When MnCu2Ga in P4/mmm is calculated with r2SCAN+rVV10 (remark: not the ground state; doubtful: it includes the strain energy of another functional's geometry), the ΔEf is -0.1 eV per atom.
When Ag2GeSSe2 in Cmc2_1 is calculated with HSE, the ΔEf is -0.3 eV per atom.
We ran PET-OMat-S (machine-learned potential) on MgCu2VTe4 in I-42m and found that its ΔEf is -0.3 eV per atom.
We ran GGA-PBEsol on La2CoRh2Ni in C2/m and found that its ΔEf is -0.5 eV per atom.
When InAl3P2Bi2 in Amm2 is calculated with PET-OMat-S (machine-learned potential), the ΔEf is -0.1 eV per atom.
When Pd2Cu2InSn in I4mm is calculated with PET-OMAD-S (machine-learned potential), the ΔEf is -0.3 eV per atom.
We ran SCAN on SrCo2As2 in I4/mmm (remark: doubtful: it includes the strain energy of another functional's geometry) and found that its ΔEf is -0.6 eV per atom.
When WRh2 in Cmcm is calculated with LDA, the ΔEf is -0.2 eV per atom.
We ran rev-vdW-DF2 on ordered Sn0.5Si0.5Se2 in I-4 and found that its ΔEf is -0.3 eV per atom.
When BeCdZn2S4 in R3m is calculated with optB88-vdW (remark: doubtful: it includes the strain energy of another functional's geometry), the ΔEf is -0.9 eV per atom.
When SrPbTe2 in R-3m is calculated with GGA-PBEsol, the ΔEf is -1.0 eV per atom.
We ran MS2 on RbSrCO3F in P-6m2 and found that its ΔEf is -2.4 eV per atom.
We ran GGA-PBEsol on KCO3 in R-3c and found that its ΔEf is -1.4 eV per atom.
When Mg3Sc2Ru in P4/mmm is calculated with HSE (remark: doubtful: it includes the strain energy of another functional's geometry), the ΔEf is -0.4 eV per atom.
In experiments on ZnF2 (P42/mnm), the formation enthalpy is -764.4 kJ/mol, or -2.641 eV/atom (298 K, fluorine bomb calorimetry). We ran r2SCAN+D3(BJ) on zinc(II) fluoride in R-3m and found that its ΔEf is -2.5 eV per atom.
We ran PET-OMAD-S (machine-learned potential) on Al3InPAsSb2 in Amm2 and found that its ΔEf is -0.2 eV per atom.
When NbTiSSe3 in P3m1 is calculated with rVV10, the ΔEf is -1.0 eV per atom.
We ran r²SCAN on WRh in P4/mmm and found that its ΔEf is -0.2 eV per atom.
We ran rev-vdW-DF2 on PbCl2F in I4/mmm (remark: doubtful: it includes the strain energy of another functional's geometry) and found that its ΔEf is -1.3 eV per atom.
We ran r2SCAN+D4 on InGa3P2Bi2 in Amm2 (remark: doubtful: it includes the strain energy of another functional's geometry) and found that its ΔEf is -0.1 eV per atom.
We ran MACE-MPA-0 (machine-learned potential) on Hf2PbSiO8 in Cmm2 and found that its ΔEf is -2.7 eV per atom.
When MgAg2SnSe4 in I-42m is calculated with AM05 (remark: doubtful: it includes the strain energy of another functional's geometry), the ΔEf is -0.5 eV per atom.
We ran r²SCAN on Cd3SnTe4 in I-42m and found that its ΔEf is -0.4 eV per atom.
When Li3PO4 (phase not stated) is measured, the formation enthalpy is -2095.8 kJ/mol (298.15 K). When Li3PO4 in I-42m is calculated with MS2, the ΔEf is -2.5 eV per atom.